First-principles data

Pb substituting for Sn in Ti6PtSn2 in P-62m (1 in 6) was studied in HSE06, where its substitution energy E_sub equals 0.86 eV.